DFT results

Compound, Space group, Case, Theory, Remark, Result
β-Ga2O3, C2/m, "Be on Ga's site, tetrahedral Ga site, charge -1, no free-carrier scattering, 1e20 defects/cm³, axes b < c < a", r2SCAN + T-matrix and Boltzmann transport, this method missed its lab check on dopants that give free carriers; the defect's scattering is probably a little low; the change in the bonds probably reaches beyond the atoms calculated, lattice thermal conductivity along the a axis at 300 K 13.5 W/(m·K); lattice thermal conductivity along the b axis at 300 K 20.9 W/(m·K); lattice thermal conductivity perpendicular to the ab plane at 300 K 17.2 W/(m·K)
Zr(SH)3 → Zr(SH)2 + SH (gas phase), -, -, ωB97M-V//ωB97X-D3(BJ), not checked against measurements; a ground state's spin is unsure, BDE at 0 K 4.00 eV
pair of neutral Be and Cs atoms in vacuum, -, "lowest-lying state found, taken as positive with the positive pole at Cs", scalar-relativistic r2SCAN, -, μ at 0.125 Å separation 2.19 D; μ at 0.15 Å separation 2.46 D; μ at 0.2 Å separation 2.40 D; μ at 0.25 Å separation 2.40 D; μ at 0.3 Å separation 2.63 D; μ at 0.35 Å separation 2.70 D
atomic N adsorbed on Ru(0001), -, -, rev-vdW-DF2, this method missed its lab check, formation energy referenced to gas-phase NH3 and H2 -0.37 eV